reaction Mo((CH3)3CN)2(N(CH3)2)2* → Mo((CH3)3CN)(N(CH3)2)2* + (CH3)3CN* on Mo(110) precovered with 9.1 NH per nm², 1.75 nm² cell / r2SCAN+rVV10//rev-vdW-DF2 (remark: the same calculation in rev-vdW-DF2 missed its lab check on clean surfaces' barriers; the layer rearranges into a higher form than its reference, and a lower one may exist) / transition-state energy referenced to the vapor-phase reactant -0.35 eV